| Crystal | Space group | Case | Theory | Remark | Result |
|---|---|---|---|---|---|
| Mn2P2O7 | P2_1/c | -1.6% biaxial strain in the (001) plane | RPBE | not the ground state | net magnetization 0.91 μ_B/atom |
| InAlS3 | P6_3/mmc | - | SevenNet-l3i5 (machine-learned potential) | - | B0 80 GPa |
| BaFCl | P4/nmm | - | LDA | - | directionally averaged hole effective mass (harmonic mean) 1.374 m_0 |
| ordered Sn0.375Si0.625 | P-43m | - | PET-OMat-S (machine-learned potential) | without LO-TO splitting | highest Γ-point phonon frequency 411 cm-1 |